[SevenNet-l3i5+D3(BJ) (machine-learned potential)] Bi4SeS3Te2 [Pm]: bulk modulus = 28 GPa
[DFT-r2SCAN] antiperovskite Mn₄N [Pm3̄m, No. 221], +1.5% strain along the [001] axis, no transverse cell relaxation: lowest optical phonon at the zone centre (negative if imaginary) = 188.3 cm⁻¹